gaseous Ta(CH2SiMe3)Cl4, name: tetrachloro(trimethylsilylmethyl)tantalum by PBE0-D3(BJ)//ωB97X-D3(BJ) (remark: not checked against measurements; the ion is at best metastable) -> adiabatic ionization energy 8.93 eV
gaseous La(OH)(OiPr), name: hydroxo(isopropoxo)lanthanum by ωB97M-V//ωB97X-D3(BJ) (remark: not checked against measurements) -> adiabatic ionization energy 4.71 eV
gaseous TiCl2(dmae), name: dichloro(2-dimethylaminoethoxo)titanium by ωB97M-V//ωB97X-D3(BJ) (remark: not checked against measurements) -> adiabatic ionization energy 6.91 eV
gaseous FeF(CO)3, name: tricarbonylfluoroiron by CCSD(T)//ωB97X-D3(BJ) (remark: not checked against measurements; a large triples correction; a ground state's spin is unsure) -> adiabatic ionization energy 7.51 eV